Computed values

formula & symmetry & case & measured & theory & remark & formation energy [eV per atom] \\
\hline
niobium sulfide (Nb$_{3}$S$_{4}$) & P6$_{3}$/m & - & - & PBE & - & -1.15 \\
AlBSb2 & P3m1 & - & - & PBEsol & - & 0.34 \\
Co6 Ge3 Si3 Zr1 & P-6m2 & - & - & r²SCAN & - & -0.30 \\
ordered Sc$_{0.5}$Al$_{0.5}$N & I4$_{1}$/amd & - & - & optB86b-vdW & doubtful: it includes the strain energy of another functional's geometry & -1.69 \\
MnFe$_{4}$Pt$_{2}$Pd$_{3}$ intermetallic & Pm & - & - & r²SCAN & doubtful: it includes the strain energy of another functional's geometry & -0.27 \\
rubidium oxide (RbO) & P-62m & - & Rb2O2 (Immm): formation enthalpy -472 kJ/mol (298 K) & MACE-MPA-0 (machine-learned potential) & - & -1.11 \\
ordered KCaAs$_{0.5}$P$_{0.5}$ & P4mm & - & - & LDA & - & -0.87 \\
indium gallium aluminum phosphide (InGaAlP$_{3}$) & P3m1 & - & - & PBE & - & -0.39 \\
ordered Si$_{0.75}$Ge$_{0.25}$O$_{2}$ & Pmmm & - & - & r²SCAN+rVV10 & doubtful: it includes the strain energy of another functional's geometry & -2.71 \\
ordered ScIn$_{0.5}$Ga$_{0.5}$Se$_{3}$ & P-3m1 & - & - & PBE & - & -0.89 \\
C1 Hf1 N5 W5 & P3m1 & - & - & PET-OMAD-S (machine-learned potential) & - & -0.25 \\
Sn2ZrTe4Se2 & - & sheet & - & r²SCAN & - & -0.50 \\
lanthanum gallium aluminum antimonide (LaGaAl$_{2}$Sb$_{4}$) & Cm & - & - & PBE & - & -0.26 \\
ZrSi2C3 & P63mc & - & - & PBEsol & - & -0.04 \\
Au6InSn & P4/mmm & - & - & rSCAN & doubtful: it includes the strain energy of another functional's geometry & -0.04 \\
lithium bismuth oxide (LiBiO$_{3}$) & R-3c & - & - & PBE & doubtful: it includes the strain energy of another functional's geometry & -1.11 \\
titanium molybdenum selenide (TiMoSe$_{4}$) & P2/m & - & - & rVV10 & - & -0.71 \\
FePtNi$_{2}$ intermetallic & P-3m1 & - & - & PBE & - & -0.02 \\
iron cobalt boride (FeCoB$_{2}$) & Cc & - & - & PBE & - & -0.36 \\
niobium molybdenum nitride (NbMoN$_{2}$) & P3m1 & - & - & PET-MAD-S 1.6 (machine-learned potential) & - & -0.58 \\
GeBiSbSe4 & I-4m2 & - & - & PBEsol & - & -0.19 \\
hafnium niobium nitride (HfNbN$_{2}$) & I4$_{1}$/amd & - & - & LDA & doubtful: it includes the strain energy of another functional's geometry & -2.00 \\
Al3 As8 B5 & Pmm2 & - & - & r²SCAN & doubtful: it includes the strain energy of another functional's geometry & 0.32 \\
Al1 B1 N1 P1 & Cm & - & - & PET-MAD-S 1.6 (machine-learned potential) & - & -0.44 \\